Calculated properties

compound & symmetry & system & theory & remark & result \\
\hline
alpha-AlAsO$_4$ & - & $\mathrm{V_{O}}$, growth environment most conducive to this defect, lattice site 6c (0.11, 0.7, 0.28) & r2SCAN with HSE06 band edges & further charges may be stable & E$_{form}$ at the VBM (q = +1) -0.15 eV; E$_{form}$ at the VBM (q = 0) 1.89 eV \\
baryte (BaSO$_4$) & - & (001)-oriented surface, outermost layer O, subsurface O and Ba & r2SCAN & - & filled surface-state position with respect to the VB maximum 0.31 eV; energy separation of unfilled surface states below the conduction-band bottom 0.52 eV; direction-averaged surface stress (tensile positive) 0.8 N/m \\
h-BN & P63/mmc & Al on B's site & HSE06 & - & metastable (0/−) defect level above the top of the valence band 5.20 eV; metastable (0/−) defect level below the bottom of the conduction band 0.35 eV \\
BiI$_3$ & P$\bar{3}$1m & $\mathrm{Bi_{i}}$ & r2SCAN+rVV10 with HSE06 band edges & further charges may be stable & zero-phonon transition energy for electron capture by the q = +2 defect 1.46 eV; relaxation energy for electron capture in charge state +2 1.03 eV; mean energy of the phonons coupled to electron capture by a center of charge +2 6 meV; Huang–Rhys factor (lower bound) for electron capture in the +2 charge state 183.2; classical electron capture barrier ΔE$_b$ (initial charge +2) 0.04 eV \\
HoPtAl & Pnma & (001)-oriented surface, outermost layer Ho, subsurface Pt & r2SCAN & - & vacuum work function 3.3 eV \\
β-Li$_3$PO$_4$ & - & $\mathrm{F_{O}}$, Wyck. 2a, frac. coords. 0 0.82 0.83 & r2SCAN with HSE06 band edges & further charges may be stable & (+/−) defect level above the top of the valence band 5.08 eV; (+/−) defect level below the bottom of the conduction band 2.94 eV \\
m-HfO$_2$ & - & $\mathrm{In_{Hf}}$–$\mathrm{Sc_{Hf}}$ & HSE06 & the host may rearrange around In_Hf–Sc_Hf(+1) & (+/0) defect level above the top of the valence band 0.37 eV; (+/0) defect level below the bottom of the conduction band 5.32 eV \\
Gd$_2$V$_2$O$_7$ & C2 & (001)-oriented surface, outermost layer O, subsurface V, from the bulk band edges & r2SCAN+U & - & E$_{vac}$ − E$_{VBM}$ 6.8 eV \\